[HSE06@PBE] GST124, nanosheet, -1% uniaxial strain along a shortest lattice vector: electron affinity (EA) = 3.95 eV